HSE gives La2Pd (space group R-3m) a density of states N(E) averaged over approximately E_F ± 0.2 eV of 0.922 states/eV per atom and an average v_F of 4.743 10⁵ m/s.